Simulation summary

- MgPtZn in Imma, orthorhombic: SevenNet-l3i5 (machine-learned potential) energy of formation -0.7 eV per atom
- ordered Mg₀.₅Zn₀.₅SnO₃ in R3, rhombohedral: r2SCAN+rVV10 energy of formation -2.1 eV per atom